DFT results

NbWCo4 in P-3m1, neutral oxygen interstitial (O_i), 36-atom supercell / r²SCAN / density of electronic states g(E) within roughly 0.4 eV on either side of the Fermi level: 1.274 states/eV per atom
Na5GaGe2 in P21/m, neutral gallium antisite on the sodium site (Ga_Na) (12-fold site), pure-element reservoirs, 32-atom supercell / HSE (remark: doubtful: it includes the strain energy of another functional's geometry) / E_form: 0.90 eV
stannite Cu2HgGeS4 in I-42m / WC / E_form: -0.35 eV/atom
CsO2Cl in Cmcm, (1 0 0) surface plane, film thickness 9.7 Å / PBEsol+D3 / CBM depth below vacuum: 1.96 eV
PbSnSTe in P21/m, (0 1 0) surface plane, film thickness 6.5 Å / HSE12 / IP: 4.77 eV
Sr2Pd in Pnma, (0 0 1) surface plane, film thickness 19.3 Å / r²SCAN / specific surface energy: 0.41 J/m²
MgAuP in P3m1, neutral phosphorus vacancy defect (Vac_P) (7-fold site), 24-atom supercell / GGA-PBEsol (remark: doubtful) / density of electronic states g(E) within roughly 0.4 eV on either side of the Fermi level: 0.212 states/eV per atom
In6N3PAs2 in P31m / PET-OMAD-S (machine-learned potential) / incompressibility: 79 GPa
NbWMo2 in F-43m, (1 1 0) surface plane, film thickness 4.5 Å / HSE / calculated VBM–CBM gap: 0.00 eV
BaSrCo3O5 in Imm2 / GGA-PBEsol / density of electronic states g(E) within roughly 0.4 eV on either side of the Fermi level: 0.823 states/eV per atom / spin polarization around the Fermi energy: -64.67 % / maximum spin magnetic moment on a single atom: 2.234 Bohr magnetons / alloy formation enthalpy from the Immm parent compounds Sr2Co3O5 and Ba2Co3O5: 14.01 meV/atom
skippenite (Bi2Se2Te), silicon at the selenium position (Si_Se), 1 in every 14 substituted / HSE06+D3(BJ) / ΔE_sub: 2.57 eV
Pt2Sn3 in R-3c / rev-vdW-DF2 / density of electronic states g(E) within roughly 0.4 eV on either side of the Fermi level: 0.424 states/eV per atom
HfRhPdSn in F-43m, (110) surface, 6.9 Å film / r²SCAN / mean nearest-neighbor separation: 2.720 angstrom / film thickness t from the outermost nuclear positions: 4.869 angstrom / separation of the closest pair of atoms: 2.657 angstrom
Rb2WF4Cl2 in C2/m, (0 1 0) surface plane, film thickness 12.3 Å / GGA-PBEsol / electron work function: 2.75 eV
K2Pd2CoS4 in Fmmm, (110) surface, 10.5 Å film / HSE / IP: 4.59 eV
SnZrNb2S8 in P3m1, neutral sulfur vacancy defect (Vac_S) (site 3 of 8), 48-atom supercell / HLE17 / density of electronic states g(E) within roughly 0.4 eV on either side of the Fermi level: 0.477 states/eV per atom
Al5GaSe6 in Cm / r²SCAN+D3(BJ) (remark: doubtful) / effective mass of electrons: 0.46 m_e
In5AsSb4 in I-4, (100) surface, 10.2 Å film / GAM (remark: doubtful: the cells may differ in a second way, such as a distortion that only some of them made, so their differences needn't come from the stated change) / IP: 4.63 eV
Zn6S3Se2Te in P3m1, neutral sulfur vacancy defect (Vac_S) (site 2 of 3), pure-element reservoirs, 36-atom supercell / r²SCAN / E_form: 4.08 eV
Nb2RuPd5 in Pbam, neutral N interstitial, 32-atom cell / OFR2 / density of electronic states g(E) within roughly 0.4 eV on either side of the Fermi level: 0.538 states/eV per atom
Zr2WMoS8 in Pm, Nb substituting for Zr (site 2 of 2), 1 in 8 / HSE06+D3(BJ) / density of electronic states g(E) within roughly 0.4 eV on either side of the Fermi level: 0.316 states/eV per atom
Li8PtO6 in R-3, manganese at the lithium position (Mn_Li) (12-fold site), 6.25% Mn substitution / PBEsol+SOC / net spin magnetization integrated over the cell: 3.997 Bohr magnetons / maximum spin magnetic moment on a single atom: 3.455 Bohr magnetons / largest magnitude of the atomic orbital moment μL: 0.015 Bohr magnetons
ZrS in P4/nmm, Cl substituting for S, 1 in 16 / HSE (remark: doubtful: it includes the strain energy of another functional's geometry) / ΔE_sub: 1.61 eV
Hf3Rh2PdAl3 in P-62m / r²SCAN / density of electronic states g(E) within roughly 0.2 eV on either side of the Fermi level: 0.430 states/eV per atom